{"formula": "Cd5STe4", "sg": "R3m", "xc": "PBE+D3", "remark": "doubtful: it includes the strain energy of another functional's geometry", "E_form [eV per atom]": -0.40}
{"formula": "wurtzite GaN", "sg": "P63mc", "case": "(10-10) surface, 11.0 Å film", "xc": "GGA-PBE", "remark": "doubtful: it includes the strain energy of another functional's geometry", "surface formation energy [J/m²]": 1.93}
{"formula": "NiPdSi2", "sg": "Pmn21", "case": "(100) slab, film 8.5 angstroms in thickness", "xc": "GGA-PBE", "remark": "doubtful: it includes the strain energy of another functional's geometry", "surface formation energy [J/m²]": 1.69}
{"formula": "AlIn2As2Sb", "sg": "Imm2", "case": "(010) slab, film 8.6 angstroms in thickness", "xc": "HSE06@PBE", "calculated smallest direct gap [eV]": 1.261}